We ran PBEsol on Ti3ZrSi4 in Cm, #8 (+1% [100] uniaxial strain) and found that its volume is 15.3 Å^3/atom.